Calculated properties

Within RPBE, hexagonal NbCoB (space group P-62m, no. 189) (compare: mixture) is found to have a GGA-RPBE energy gap of 0.00 eV.